Compound  Space group  Method  Result
SrPd2Al9  P6/mmm  DFT (r2SCAN)  principal component of the electric field gradient at the strontium site -0.83 ×10²¹ V/m²; Sr-site field-gradient asymmetry parameter 0.00; absolute value of eQV_zz/h at the strontium nucleus 6.13 MHz; frequency of the uppermost Sr NQR line 1.02 MHz; principal component of the electric field gradient at the palladium site -3.38 ×10²¹ V/m²; Pd-site field-gradient asymmetry parameter 0.00
CsHgRhCl6  P312, No. 149  r2SCAN+rVV10  mean net atomic charge of Cs from Bader analysis 0.90 e; mean net atomic charge of Hg from Bader analysis 0.93 e; mean net atomic charge of Rh from Bader analysis 1.05 e; mean net atomic charge of Cl from Bader analysis -0.48 e
Ca3Ge2Si2  C2/m  DFT (r2SCAN)  R(450 nm) 46 %; R(550 nm) 39 %; R(633 nm) 41 %; R(650 nm) 41 %
NaVI4  P-1, No. 2  r2SCAN+U+rVV10  V 3d PDOS per atom integrated over occupied states 3.5; vanadium 3d band centre (filled states only, valence band top at zero) -1.87 eV; I 5p PDOS per atom integrated over occupied states 5.4; iodine 5p band centre (filled states only, valence band top at zero) -1.92 eV
YCr6Si6  Amm2, No. 38  DFT (r2SCAN)  heat of formation -0.3 eV atom⁻¹
ZrSn3  Cmcm, No. 63  DFT (r2SCAN)  Zr 4d partial density of states at the Fermi level per eV per Zr atom 0.54; Sn 5s partial density of states at the Fermi level per eV per Sn atom 0.058; Sn 5p partial density of states at the Fermi level per eV per Sn atom 0.17
Co3AlSi5  C2/c, No. 15  DFT (r2SCAN)  small-sphere absorption in water over the 400–700 nm range 21 μm²/μm³; small-sphere absorption in water over the 700–1350 nm range 7.6 μm²/μm³
Ag2Au3In  Cmmm, No. 65  DFT (r2SCAN)  bulk modulus 116 GPa